DFT results

crystal	system	theory	remark	result
clean Al(111) surface	C atom (in C4F4; bonded to F and 2 C; C-F 1.34 Å, C-C 1.35 to 1.48 Å) of reacted hexafluorobutadiene (split into 2 × F (on Al) and C4F4 (on Al)), areal coverage of 0.91 per square nanometer	r2SCAN ΔSCF on r2SCAN+rVV10 geometries	its lab check passed, but had no case like this; other products may be lower	E_B(C 1s) (E_F = 0, calibrated to one experimental line) 285.30 eV
amorphous SiO2 with 4.1 OH per nm²	C atom (in a molecule with no bond to the surface; bonded to 3 H and N) of intact adsorbed HNEtMe, coverage 0.69 per nm²	r2SCAN ΔSCF on r2SCAN+rVV10 geometries	its lab check passed, but had no case like this; one small patch, and a learned potential made the glass; the surface is metastable, as it has a lower form; at best metastable, as a reacted form is lower	E_B(C 1s) (adsorbate-free surface E_vac = 0, calibrated to one experimental line) 291.42 eV
fluorinated monoclinic HfO2(-111) surface (18.3 F/nm²)	C atom (bonded to 3 H and C; C-C 1.52 Å) of intact adsorbed Hf(NEtMe)4, areal coverage of 0.76 per square nanometer	r2SCAN ΔSCF on r2SCAN+rVV10 geometries	its lab check passed, but had no case like this; the surface is metastable, as it has a lower form; a bond of the surface opens	E_B(C 1s) (adsorbate-free surface E_vac = 0, calibrated to one experimental line) 291.77 eV
clean α-Al2O3(0001) surface	C atom (in C2H6ClSi; bonded to 3 H and Si; C-Si 1.88 Å) of reacted SiMe2Cl2 (split into C2H6ClSi (on O) and Cl (on Al)), areal coverage of 0.73 per square nanometer	r2SCAN ΔSCF on r2SCAN+rVV10 geometries	its lab check passed, but had no case like this; other products may be lower	E_B(C 1s) (adsorbate-free surface E_vac = 0, calibrated to one experimental line) 289.54 eV
hydroxylated monoclinic ZrO2(-111), with 4.5 bridging OH per nm²	C atom (bonded to 3 H and C; one of 2 alike) of intact adsorbed Hf(MeCp)2Me(OMe), coverage 0.75 per nm²	r2SCAN ΔSCF on r2SCAN+rVV10 geometries	its lab check passed, but had no case like this	E_B(C 1s) (adsorbate-free surface E_vac = 0, calibrated to one experimental line) 289.78 eV
bare TiN(100) surface	C atom (in C2H5; bonded to 2 H and C, and to Ti of the surface) of the adsorbed product of the step AlEt3 → AlEt2* + Et*, areal coverage of 0.86 per square nanometer	PBEsol ΔSCF on r2SCAN+rVV10 geometries	its lab check passed, but had no case like this; the product may have lower forms	E_B(C 1s) (E_F = 0, calibrated to one experimental line) 283.33 eV
bare GaN(10-10) surface	C atom (in C5HF6O2; bonded to 3 F and C; C-F 1.34 to 1.35 Å, C-C 1.56 Å) of reacted hexafluoroacetylacetone (enol) (split into C5HF6O2 (on Ga and N) and H (on N)), areal coverage of 1.01 per square nanometer	HSE06 ΔSCF on r2SCAN+rVV10 geometries	its lab check passed, but had no case like this; other products may be lower	E_B(C 1s) (adsorbate-free surface E_vac = 0, calibrated to one experimental line) 296.70 eV
OH-terminated anatase TiO2(001) (4.7 terminal OH nm⁻²)	C atom (bonded to 2 H and 2 C; one of 4 alike) of intact adsorbed HexSH, areal coverage of 0.78 per square nanometer	HSE06 ΔSCF on r2SCAN+rVV10 geometries	its lab check passed, but had no case like this; the real surface's full reconstruction is left out	E_B(C 1s) (adsorbate-free surface E_vac = 0, calibrated to one experimental line) 289.88 eV
clean, distorted cubic TaN(100) surface	C atom (bonded to 3 H and N; one of 6 alike) of intact adsorbed SiH(NMe2)3, areal coverage of 0.65 per square nanometer	RPBE ΔSCF on r2SCAN+rVV10 geometries	its lab check passed, but had no case like this; the thin slab distorts; the surface is metastable, as it has a lower form; the slab is probably too thin, so it may be 0.4 eV off; the hole is probably overscreened in this small cell; a charge-transfer final state, so the main line may lie higher	E_B(C 1s) (E_F = 0, calibrated to one experimental line) 286.99 eV
clean Ru(0001) surface	C atom (bonded to 4 C; C-C 1.52 to 1.54 Å) of intact adsorbed 2,2,6,6-tetramethyl-3,5-heptanedione (enol), areal coverage of 0.63 per square nanometer	RPBE ΔSCF on r2SCAN+rVV10 geometries	its lab check passed, but had no case like this	E_B(C 1s) (E_F = 0, calibrated to one experimental line) 285.26 eV
bare Cu2O(111) surface	C atom (in C4H10Al; bonded to 3 H and C, and to Cu of the surface; one of 2 alike) of reacted AlEt3 (split into C4H10Al (on Cu and O) and C2H5O (with O from the slab, with no bond to the surface)), areal coverage of 0.81 per square nanometer	HSE06 ΔSCF on r2SCAN+rVV10 geometries	its lab check passed, but had no case like this; another termination may be more stable; the surface is metastable, as it has a lower form; other products may be lower	E_B(C 1s) (adsorbate-free surface E_vac = 0, calibrated to one experimental line) 290.51 eV
clean W(110) surface	C atom (in CH3; bonded to 3 H, and to 3 W of the surface) of the adsorbed product of the step InMe3 → InMe2* + Me*, areal coverage of 0.88 per square nanometer	r2SCAN ΔSCF on r2SCAN+rVV10 geometries	its lab check passed, but had no case like this; the product may have lower forms	E_B(C 1s) (E_F = 0, calibrated to one experimental line) 284.45 eV
clean Ge(100)-p(2×2) surface with asymmetric dimers	C atom (bonded to 2 H, C and Ga; C-C 1.52 Å, C-Ga 2.07 Å) of intact adsorbed GaEt3, areal coverage of 0.78 per square nanometer	r2SCAN ΔSCF on r2SCAN+rVV10 geometries	its lab check passed, but had no case like this; at best metastable, as a reacted form is lower	E_B(C 1s) (adsorbate-free surface E_vac = 0, calibrated to one experimental line) 288.17 eV
Si(100)-(2×1), with one NH2 and one H on each dimer, and every NH2 on the same side of the row	C atom (in CO2; bonded to 2 O, and to Si of the surface) of reacted CO2 (inserted into a surface Si-Si bond), coverage 0.85 per nm²	HSE06 ΔSCF on r2SCAN+rVV10 geometries	other products may be lower; less sure, as electrons probably drifted into a level that the hole pulls down	E_B(C 1s) (adsorbate-free surface E_vac = 0, calibrated to one experimental line) 291.85 eV
clean NiSi(010) surface (indexed in Pnma with b as the shortest axis)	C atom (in C2H6N; bonded to 3 H and N; one of 2 alike) of reacted Ta(NMe2)5 (split into C8H24N4Ta (on Ni and Si) and C2H6N (on Ni and Si)), areal coverage of 0.44 per square nanometer	RPBE ΔSCF on r2SCAN+rVV10 geometries	its lab check passed, but had no case like this; the thin slab distorts; the surface is metastable, as it has a lower form; other products may be lower	E_B(C 1s) (E_F = 0, calibrated to one experimental line) 285.71 eV
clean Cu(111) surface	C atom (in C2H5; bonded to 2 H and C, and to 2 Cu of the surface) of the adsorbed product of the step ZnEt* → Zn* + Et* (earlier: ZnEt2 dissociates at its bond to Et), areal coverage of 1.14 per square nanometer	r2SCAN ΔSCF on r2SCAN+rVV10 geometries	its lab check passed, but had no case like this; the product may have lower forms	E_B(C 1s) (E_F = 0, calibrated to one experimental line) 283.48 eV